Simulation summary

We ran DFT-r2SCAN on Si substituting for Mo at the coincidence interface of tetragonal MoSi2(110) with β-Si3N4(0001) (most stable configuration, interfacial area of 0.53 nm² per antisite, 3:1 surface-cell matching, rotated 29.9°, strains of 3.1% and 2.8% applied to Si3N4) (remark: an idealized interface, with no sites tried inside the Si3N4; the two sides sheared, so it depends on the coverage) and found that its minimum Si-Si interatomic distance measured from the antisite atom is 2.42 angstrom, its shortest Si-Mo bond length at the antisite atom is 2.93 angstrom, its shortest Si-N bond length at the antisite atom is 3.23 angstrom, its QTAIM charge of the Si antisite atom is -0.14 e and its Voronoi cell volume of the Si antisite atom is 15.8 Å^3.

When Si substituting for Co at the coincidence interface of Si-terminated CoSi2(111) with Ta-terminated WC-type TaN(0001) (most stable configuration, interfacial area of 0.86 nm² per antisite, 7:12 surface-cell matching, rotated 10.9°, strains of -2.2% and -2.2% applied to TaN) is calculated with DFT-r2SCAN (remark: an idealized interface, with no sites tried inside the TaN), the minimum Si-Si interatomic distance measured from the antisite atom is 2.41 angstrom, the shortest Si-Ta bond length at the antisite atom is 2.59 angstrom, the QTAIM charge of the Si antisite atom is -0.27 e, the Hirshfeld magnetic moment of the Si antisite is 0.00 μB and the Voronoi cell volume of the Si antisite atom is 14.6 Å^3.